At the PBEsol level, ordered Cs$_{0.5}$Li$_{0.5}$I (P4/nmm) (+3% uniaxial strain along [001]) shows a lowest optical phonon at the zone centre (negative if imaginary) of 20.57 cm⁻¹, a mean electronic relative permittivity of 3.313, a long-wavelength refractive index (mean over directions) of 1.820 and a birefringence (extraordinary less ordinary index) of -0.056. At the PET-OMat-S (machine-learned potential) level, Hf$_{2}$SnTiO$_{8}$ (Cmm2) shows a lowest optical phonon at the zone centre (negative if imaginary) of 79.79 cm⁻¹. According to PBEsol, Sr$_{2}$MgBN$_{3}$ (P4/mmm) has a lowest optical phonon at the zone centre (negative if imaginary) of -187.3 cm⁻¹. At the r2SCAN level, SrO$_{3}$ (Aea2) shows a lowest optical phonon at the zone centre (negative if imaginary) of 63.07 cm⁻¹, a mean electronic relative permittivity of 2.857 and a long-wavelength refractive index (mean over directions) of 1.690. At the PET-OMat-S (machine-learned potential) level, MgZr$_{2}$Pd$_{3}$ (P4/mmm) shows a lowest optical phonon at the zone centre (negative if imaginary) of 64.21 cm⁻¹. At the SevenNet-0 (machine-learned potential) level, BaRh3B2 (P6/mmm) (+2% biaxial strain in the (0001) plane) shows a lowest optical phonon at the zone centre (negative if imaginary) of 46.76 cm⁻¹. According to SevenNet-l3i5 (machine-learned potential), Ti$_{5}$Al (Cmmm) has a lowest optical phonon at the zone centre (negative if imaginary) of 117.4 cm⁻¹. According to PET-MAD-S 1.6 (machine-learned potential), B$_{7}$P$_{2}$Bi$_{3}$Sb$_{2}$ (R3m) has a lowest optical phonon at the zone centre (negative if imaginary) of 42.48 cm⁻¹.